First-principles data

With TASK, we obtain for near-interfacial O_i defect in an a-HfO2/a-InGaZn4O7 stack (1.0 Å into the amorphous InGaZn4O7 from interface 2, bonded to 2 O at charge +2, bonded to 2 Hf + 1 Zn at charge -2) (remark: one site in one model; the glass itself may hold the carrier; the defect moves or rebonds away from this site; the same calculation in HSE06 missed its lab check) an E(+2/0) − EV, with EV of amorphous InGaZn4O7 of 0.07 eV.
Calculations on N replacing O near the interface of an amorphous Al2O3 layer on amorphous InGaZn4O7 (2.2 Å into the amorphous InGaZn4O7 from interface 1, at a site bonded to 4 Zn) with TASK (remark: one site in one model; one charge is only metastable; the glass itself may hold the carrier; includes a wider rearrangement of the stack; not converged with the cell's size; the same calculation in HSE06 missed its lab check) yield an E(+4/+3) − EV, with EV of amorphous InGaZn4O7 of -0.28 eV.